Computed values

[r²SCAN with semicore states] amorphous In-Ga-Zn oxide (In:Ga:Zn = 5:1:3), 96 O atoms, defect-free, quenched sample 2 (remark: such values missed their lab check; a learned potential made the glass): ¹⁷O C_Q magnitude averaged over all sites = 3.10 MHz, mean absolute ¹⁷O quadrupolar coupling constant C_Q over the 31 sites coordinated by 3 metal atoms = 4.56 MHz, mean absolute ¹⁷O quadrupolar coupling constant C_Q over the 61 sites coordinated by 4 metal atoms = 2.45 MHz, mean absolute ¹⁷O quadrupolar coupling constant C_Q over the 4 sites coordinated by 5 metal atoms = 1.75 MHz
[LAK on r²SCAN geometries] amorphous In-Ga-Zn oxide (In:Ga:Zn = 2:2:1), 98 O atoms, defect-free, quenched sample 1 (remark: such values missed their lab check; a learned potential made the glass): ¹⁷O C_Q magnitude averaged over all sites = 3.83 MHz, mean absolute ¹⁷O quadrupolar coupling constant C_Q over the 60 sites coordinated by 3 metal atoms = 4.66 MHz, mean absolute ¹⁷O quadrupolar coupling constant C_Q over the 38 sites coordinated by 4 metal atoms = 2.53 MHz
[r²SCAN with semicore states] In-Ga-Zn oxide (amorphous, 1:2:1 metal atomic ratio), 99 O atoms, melt-quench model no. 3, without defects (remark: such values missed their lab check; a learned potential made the glass): ¹⁷O C_Q magnitude averaged over all sites = 4.03 MHz, mean absolute ¹⁷O quadrupolar coupling constant C_Q over the 61 sites coordinated by 3 metal atoms = 4.90 MHz, mean absolute ¹⁷O quadrupolar coupling constant C_Q over the 38 sites coordinated by 4 metal atoms = 2.64 MHz
[HSE06 on r²SCAN geometries] amorphous In-Ga oxide (In:Ga = 1:2), 108 O atoms, defect-free, quenched sample 1 (remark: such values missed their lab check; a learned potential made the glass): ¹⁷O C_Q magnitude averaged over all sites = 4.49 MHz, mean absolute ¹⁷O quadrupolar coupling constant C_Q over the 76 sites coordinated by 3 metal atoms = 5.27 MHz, mean absolute ¹⁷O quadrupolar coupling constant C_Q over the 32 sites coordinated by 4 metal atoms = 2.63 MHz
[r2SCAN] In-Ga-Zn oxide (amorphous, 10:1:1 metal atomic ratio), 105 O atoms, melt-quench model no. 3, without defects (remark: such values missed their lab check; a learned potential made the glass): ¹⁷O C_Q magnitude averaged over all sites = 2.95 MHz, mean absolute ¹⁷O quadrupolar coupling constant C_Q over the 29 sites coordinated by 3 metal atoms = 4.42 MHz, mean absolute ¹⁷O quadrupolar coupling constant C_Q over the 76 sites coordinated by 4 metal atoms = 2.38 MHz
[r²SCAN with semicore states] In-Ga-Zn oxide (amorphous, 1:1:4 metal atomic ratio), 84 O atoms, melt-quench model no. 1, without defects (remark: such values missed their lab check; a learned potential made the glass): ¹⁷O C_Q magnitude averaged over all sites = 3.10 MHz, mean absolute ¹⁷O quadrupolar coupling constant C_Q over the 26 sites coordinated by 3 metal atoms = 4.53 MHz, mean absolute ¹⁷O quadrupolar coupling constant C_Q over the 58 sites coordinated by 4 metal atoms = 2.46 MHz
[LAK on r²SCAN geometries] amorphous ternary oxide containing indium and gallium in a mole ratio of 1 to 1, in the absence of defects (remark: such values missed their lab check; a learned potential made the glass): mean ¹⁷O QCC magnitude (C_Q, average of 4 quenched configurations) = 3.92 MHz, mean absolute ¹⁷O quadrupolar coupling constant C_Q (minimum of 4 quenched samples) = 3.77 MHz, mean absolute C_Q(¹⁷O), max. of 4 quenched samples = 4.12 MHz, scatter (1σ) of the mean size of the quadrupole coupling C_Q of ¹⁷O (over 4 quenched samples) = 0.15 MHz, mean size of the quadrupole coupling C_Q of ⁷¹Ga (mean over 4 quenched samples) = 16.3 MHz, mean size of the quadrupole coupling C_Q of ⁷¹Ga (lowest of 4 quenched samples) = 15.3 MHz
[HSE06 on r²SCAN geometries] In-Ga-Zn oxide (amorphous, 2:3:1 metal atomic ratio), 102 O atoms, melt-quench model no. 2, without defects (remark: such values missed their lab check; a learned potential made the glass): ¹⁷O C_Q magnitude averaged over all sites = 4.33 MHz, mean absolute ¹⁷O quadrupolar coupling constant C_Q over the 64 sites coordinated by 3 metal atoms = 5.23 MHz, mean absolute ¹⁷O quadrupolar coupling constant C_Q over the 37 sites coordinated by 4 metal atoms = 2.73 MHz
[LAK on r²SCAN geometries] amorphous InGaZnO4 quenched at 270 K/ps, 96 O atoms, melt-quench model no. 5, without defects (remark: such values missed their lab check; a learned potential made the glass): ¹⁷O C_Q magnitude averaged over all sites = 3.34 MHz, mean absolute ¹⁷O quadrupolar coupling constant C_Q over the 51 sites coordinated by 3 metal atoms = 4.34 MHz, mean absolute ¹⁷O quadrupolar coupling constant C_Q over the 44 sites coordinated by 4 metal atoms = 2.16 MHz
[LAK on r²SCAN geometries] In-Ga-Zn oxide (amorphous, 2:1:1 metal atomic ratio), 99 O atoms, melt-quench model no. 6, without defects (remark: such values missed their lab check; a learned potential made the glass): ¹⁷O C_Q magnitude averaged over all sites = 3.21 MHz, mean absolute ¹⁷O quadrupolar coupling constant C_Q over the 44 sites coordinated by 3 metal atoms = 4.16 MHz, mean absolute ¹⁷O quadrupolar coupling constant C_Q over the 55 sites coordinated by 4 metal atoms = 2.45 MHz
[r2SCAN] In-Ga-Zn oxide (amorphous, 3:1:2 metal atomic ratio), 96 O atoms, melt-quench model no. 3, without defects (remark: such values missed their lab check; a learned potential made the glass): ¹⁷O C_Q magnitude averaged over all sites = 3.20 MHz, mean absolute ¹⁷O quadrupolar coupling constant C_Q over the 36 sites coordinated by 3 metal atoms = 4.52 MHz, mean absolute ¹⁷O quadrupolar coupling constant C_Q over the 60 sites coordinated by 4 metal atoms = 2.41 MHz
[LAK on r²SCAN geometries] amorphous ternary oxide containing gallium and zinc in a mole ratio of 5 to 1, 102 O atoms, melt-quench model no. 1, without defects (remark: such values missed their lab check; a learned potential made the glass): ¹⁷O C_Q magnitude averaged over all sites = 4.51 MHz, mean absolute ¹⁷O quadrupolar coupling constant C_Q over the 80 sites coordinated by 3 metal atoms = 5.01 MHz, mean absolute ¹⁷O quadrupolar coupling constant C_Q over the 20 sites coordinated by 4 metal atoms = 2.45 MHz
[r²SCAN with semicore states] amorphous In2O3, 108 O atoms, defect-free, quenched sample 2 (remark: such values missed their lab check; a learned potential made the glass): ¹⁷O C_Q magnitude averaged over all sites = 3.30 MHz, mean absolute ¹⁷O quadrupolar coupling constant C_Q over the 45 sites coordinated by 3 metal atoms = 4.76 MHz, mean absolute ¹⁷O quadrupolar coupling constant C_Q over the 62 sites coordinated by 4 metal atoms = 2.27 MHz
[LAK on r²SCAN geometries] In-Ga-Zn oxide (amorphous, 3:1:1 metal atomic ratio), 98 O atoms, melt-quench model no. 3, without defects (remark: such values missed their lab check; a learned potential made the glass): ¹⁷O C_Q magnitude averaged over all sites = 3.24 MHz, mean absolute ¹⁷O quadrupolar coupling constant C_Q over the 43 sites coordinated by 3 metal atoms = 4.20 MHz, mean absolute ¹⁷O quadrupolar coupling constant C_Q over the 53 sites coordinated by 4 metal atoms = 2.44 MHz
[LAK on r²SCAN geometries] In-Ga-Zn oxide (amorphous, 1:3:2 metal atomic ratio), 96 O atoms, melt-quench model no. 7, without defects (remark: such values missed their lab check; a learned potential made the glass): ¹⁷O C_Q magnitude averaged over all sites = 3.99 MHz, mean absolute ¹⁷O quadrupolar coupling constant C_Q over the 70 sites coordinated by 3 metal atoms = 4.60 MHz, mean absolute ¹⁷O quadrupolar coupling constant C_Q over the 25 sites coordinated by 4 metal atoms = 2.22 MHz